DFT results

Cd2HgSSe2 in P-3m1, #164 by DFT (r2SCAN) → atomic volume 22.4 A^3/atom